Calculated properties

formula  space group  theory  remark  heat of formation [eV atom⁻¹]
YCuAl5  P4/mmm  LAK  doubtful: it includes the strain energy of another functional's geometry  -0.25